Computed values

Formula & Space group & Case & Theory & Result \\
\hline
ZrNi$_{2}$Si$_{2}$ (zirconium nickel silicide) & I4/mmm, No. 139 & lead substituting for nickel, 1 in 10 & PET-OMat-S (machine-learned potential) & energy of substitution 4.6 eV \\
Sc2In3N5 & R3m & (11-20) surface, 3.5 Å film & HISS & electron affinity χ 2.6 eV \\